First-principles data

r2SCAN+D4 run on zinc-blende gallium nitride, neutral vacant N site, 32-atom cell (remark: doubtful) finished: net spin magnetization integrated over the cell = 0.333 Bohr magnetons, largest local magnetic moment (spin contribution) = 0.009 Bohr magnetons
DFT (PBE) run on CdMgO6Sn2 in R3, neutral vacant Cd site, 40-atom cell finished: net spin magnetization integrated over the cell = 1.998 Bohr magnetons, largest local magnetic moment (spin contribution) = 0.281 Bohr magnetons
DFT (PBEsol) run on Rb2PtCl4 (rubidium tetrachloroplatinate) in P4/mmm, Bi replacing Pt, 1 in 4 finished: net spin magnetization integrated over the cell = 0.999 Bohr magnetons, largest local magnetic moment (spin contribution) = 0.388 Bohr magnetons
DFT (PBE) run on AlLi2O4V in P2/m, neutral Li on the Al site, 32-atom cell finished: net spin magnetization integrated over the cell = 6 Bohr magnetons, largest local magnetic moment (spin contribution) = 1.366 Bohr magnetons
DFT (PBE) run on Al2B3N5 in C2, neutral N vacancy (site 2 of 3), 30-atom cell finished: net spin magnetization integrated over the cell = 0.999 Bohr magnetons, largest local magnetic moment (spin contribution) = 0.181 Bohr magnetons
DFT (PBE) run on cristobalite silica in P4_12_12, B replacing Si, 12.5% B finished: net spin magnetization integrated over the cell = 1 Bohr magnetons, largest local magnetic moment (spin contribution) = 0.142 Bohr magnetons
DFT (PBEsol) run on ordered Sn0.5Ge0.25Si0.25 in R3m, neutral vacant Ge site, 28-atom cell (remark: doubtful) finished: net spin magnetization integrated over the cell = 0.499 Bohr magnetons, largest local magnetic moment (spin contribution) = 0.091 Bohr magnetons
DFT (PBE) run on ordered Ge0.25Si0.75 in P3m1, neutral vacant Ge site (site 1 of 3), 48-atom cell finished: net spin magnetization integrated over the cell = 0.010 Bohr magnetons, largest local magnetic moment (spin contribution) = 0.006 Bohr magnetons
DFT (r2SCAN) run on omeiite (As2Os), Mn replacing Os, under +0.5% of biaxial strain in the (010) plane, 1 in 8 finished: net spin magnetization integrated over the cell = 2.902 Bohr magnetons, largest local magnetic moment (spin contribution) = 2.890 Bohr magnetons
DFT (PBE) run on ordered Ag2S0.5Se0.5 in Amm2, neutral Ag on the Se site, 24-atom cell (remark: doubtful) finished: net spin magnetization integrated over the cell = 0.294 Bohr magnetons, largest local magnetic moment (spin contribution) = 0.019 Bohr magnetons
DFT (PBE) run on ordered W0.5Mo0.5O3 in Amm2, vanadium replacing Mo, 1 in 4 (remark: doubtful) finished: net spin magnetization integrated over the cell = 0.325 Bohr magnetons, largest local magnetic moment (spin contribution) = 0.031 Bohr magnetons
PW91 run on Mg2N4SiSn in I-4, neutral N interstitial, 32-atom cell finished: net spin magnetization integrated over the cell = 1 Bohr magnetons, largest local magnetic moment (spin contribution) = 0.452 Bohr magnetons
DFT (PBE) run on AlIn2Sb3 in P3m1, neutral vacant In site (site 1 of 4), 36-atom cell (remark: doubtful: the moment doesn't fit the electron count, so bands are partly filled on this k-mesh) finished: net spin magnetization integrated over the cell = 0.550 Bohr magnetons, largest local magnetic moment (spin contribution) = 0.044 Bohr magnetons
DFT (PBE) run on Sn2GeSiO8 in P2, neutral Sn vacancy (site 1 of 2), 48-atom cell finished: net spin magnetization integrated over the cell = 4 Bohr magnetons, largest local magnetic moment (spin contribution) = 0.548 Bohr magnetons
mBJ run on ordered AlP0.5Sb0.5 in P-4m2, Sn replacing Sb, 1 in 8 (remark: doubtful) finished: net spin magnetization integrated over the cell = 0.350 Bohr magnetons, largest local magnetic moment (spin contribution) = 0.100 Bohr magnetons
DFT (PBEsol) run on BCoNi in Fmmm, neutral vacant Ni site, under -2.4% of biaxial strain in the (100) plane ({001} on the underlying tetragonal axes), 24-atom cell (remark: doubtful) finished: net spin magnetization integrated over the cell = 4.562 Bohr magnetons